DFT results

Q: What does r2SCAN+rVV10 on rescaled r2SCAN geometries give for Cl trapped at a vacancy of Ni in Ni2Si in Pnma (the lowest of the inequivalent Ni sites) (remark: not checked against measurements; the small cell strains the interstitial, raising its energy; includes the vacancy's move to another kind of site)?
A: The log10 of the vacancies per host atom needed to trap half of the Cl (100 °C) is -33.2, the log10 of the vacancies per host atom needed to trap half of the Cl (400 °C) is -18.8 and the log10 of the vacancies per host atom needed to trap half of the Cl (800 °C) is -12.1.